We ran DFT-r2SCAN on monoclinic Pa3Ru7P4 (protactinium ruthenium phosphide) [C2/m] and found that its theoretical density is 11.46 g/cc, its formation energy with respect to competing phases is 19 meV/atom, its E_coh per atom is 6.41 eV per atom and its total DOS at the Fermi energy is 0.58 per eV per atom.
When monoclinic SiSeS [P2_1/c] is calculated with r2SCAN+rVV10, the theoretical density is 3.08 g/cc, the formation energy with respect to competing phases is 5 meV/atom and the E_coh per atom is 4.15 eV per atom. When SiSeS (phase not stated) is measured, the density is 2.67 g/cm³ (orthorhombic, shock-synthesised, X-ray density).
We ran r2SCAN+rVV10 on Ba2CaWO6 [I4/m] and found that its theoretical density is 6.73 g/cc, its formation energy with respect to competing phases is -71 meV/atom and its E_coh per atom is 6.35 eV per atom.
When L12 SnPt3 is calculated with r2SCAN+rVV10, the theoretical density is 18.08 g/cc, the formation energy with respect to competing phases is -62 meV/atom, the E_coh per atom is 5.81 eV per atom and the total DOS at the Fermi energy is 0.30 per eV per atom.